DFT results

We ran HSE06 on the Mg_Hf–Sc_Hf complex in monoclinic HfO₂ (P2₁/c) and found that its net spin moment (charge 0) is 1 μB, its net spin moment (charge -1) is 0 μB and its net spin moment (charge -3) is 0 μB.
We ran r2SCAN with HSE06 band edges on Al_Si in Cu₂MgSiSe₃S (Cm) (in the growth that favours it most) and found that its formation energy with Fermi level at valence band top (charge 0) is 0.98 eV and its formation energy with Fermi level at valence band top (charge -1) is 1.12 eV.
When Zn₂InF₈ (P1̄) is calculated with HSE06, the computed layer band gap is 0.81 eV.
We ran DD-RSH-CAM on v_O in CaGa₂O₄ (Pna2₁) (site 4a at 0.09 0.13 0.52) (remark: further charges may be stable) and found that its transition level above valence band (+2/0) is 4.45 eV and its transition level below conduction band (+2/0) is 2.29 eV.
When the (001) surface of NbV2B4 (Immm) (ending in V over B) is calculated with r²SCAN, the work function is 3.8 eV.
When the PrY₃S₆ (100) surface (P2₁/m) (S-terminated, with Y and S beneath, from the bulk band edges) is calculated with r²SCAN (remark: 4f levels left out), the ionization energy is 5.4 eV.
We ran r²SCAN on a disordered solid solution of Al₂.₅Fe₁.₅C₃ (R3̄m) and found that its mixing energy is 147.2 meV/atom, its interaction parameter is 1.099 eV per shared site, its density is 3.95 g/cm³ and its volume above Vegard's law is 4.3 %.
We ran HSE06 on silicon diffusing interstitially in rutile SnO₂ (+4 charge state) (remark: In r2SCAN a form with the displaced host atom further from the guest, or the host further rearranged, lies up to 0.2 eV below the lowest compact form) and found that its migration barrier (along [0 0 1]) is 0.26 eV.
When Cᵢ in 4H-SiC is calculated with HSE06, the transition level above valence band (+2/+1) is 1.00 eV, the transition level below conduction band (+2/+1) is 2.14 eV, the transition level above valence band (+1/0) is 1.53 eV, the transition level below conduction band (+1/0) is 1.61 eV, the transition level above valence band (0/-1) is 2.57 eV and the transition level below conduction band (0/-1) is 0.57 eV.
When the Co₄Ir₅ (011) surface (Immm) (CoIr₂-terminated, with Co₂Ir beneath) is calculated with r²SCAN, the outer atoms move out from slab middle (Ir) is 0.00 Å and the outer atoms move out from slab middle (Co) is -0.11 Å.
We ran DD-RSH-CAM on Ti_Pb in macedonite (PbTiO₃) (remark: further charges may be stable) and found that its transition level above valence band (+2/+1) is 1.47 eV, its transition level below conduction band (+2/+1) is 2.38 eV, its transition level above valence band (+1/0) is 2.55 eV and its transition level below conduction band (+1/0) is 1.30 eV.
We ran r²SCAN on the CaScS₂F (001) surface (P4/nmm) (S-terminated, with Sc beneath, from the bulk band edges) and found that its electron affinity is 5.0 eV.
When the (10-12) surface of CaMg2As2 (P-3m1) (ending in As over Mg, from the bulk band edges) is calculated with HSE06, the ionization energy is 4.7 eV.
When the Ba₂ZrTaO₆ (111) surface (Fm3̄m) (terminated by a half layer of Zr, with BaO₃ beneath) is calculated with r²SCAN, the outer atoms move out from slab middle (Zr) is -0.35 Å.
When the Sc₂TeS₂ (001) surface (Immm) (terminated by a half layer of Te, with Sc beneath) is calculated with r2SCAN+rVV10, the surface energy is 0.7 J/m2.
We ran r2SCAN with HSE06 band edges on S_N in Sr₂CrN₃ (P1̄) (site 2i at 0.13 0.35 0.74, in the growth that favours it most) and found that its formation energy with Fermi level at valence band top (charge +1) is 1.27 eV, its formation energy with Fermi level at valence band top (charge 0) is 2.16 eV and its formation energy with Fermi level at valence band top (charge -1) is 4.67 eV.
We ran HSE06 on the (20-1) surface of Mg3Nb2O8 (C2/m) (ending in Mg2O2 over O, from the bulk band edges) and found that its electron affinity is 1.1 eV.
We ran r2SCAN with HSE06 band edges on Se_P in CdP₂ (I4₁22) and found that its transition level above valence band (+1/0) is 1.35 eV and its transition level below conduction band (+1/0) is 0.02 eV.
We ran HSE06 on O_N in orthorhombic BeSiN₂ (site 4a at 0.08 0.13 0.38) and found that its transition level above valence band (+1/-1) is 5.15 eV and its transition level below conduction band (+1/-1) is 1.35 eV.
When neutral v_Ru in Ru₇B₃ (P6₃mc) (site 6c at 0.46 0.54 0.5, Ru-rich) is calculated with r²SCAN, the defect formation energy is 1.3 eV.
When the (100) surface of HoAu (Pm-3m) (ending in Ho over Au and, on the other side, ending in Au over Ho) is calculated with r²SCAN, the mean surface energy is 1.44 J/m² and the mean tensile surface stress averaged over directions is 0.4 N/m.
When the ZrIn₂ (101) surface (I4₁/amd) (In-terminated, with In, In and Zr beneath) is calculated with r²SCAN, the tensile surface stress averaged over directions is 2.0 N/m.
When the Ag₃Ga₂AlSe₆ (105) surface (I4̄) (GaSe-terminated, with Se, GaSe, Ag, Se, Ag and GaSe beneath, from the bulk band edges) is calculated with r²SCAN, the electron affinity is 4.6 eV.
We ran r2SCAN+rVV10 on neutral v_In in wurtzite InSb (In-rich) and found that its unrelaxed formation energy is 3.07 eV.